We ran DFT (r2SCAN) on CoCrF<sub>6</sub> (space group R-3, rhombohedral) and found that its mean atomic volume is 11.5 Å^3/atom.

We ran rVV10 on C<sub>12</sub>H<sub>10</sub>N<sub>2</sub>Te<sub>2</sub> (space group P1, triclinic) (at 1.5 gigapascals) and found that its mean atomic volume is 10.8 Å^3/atom.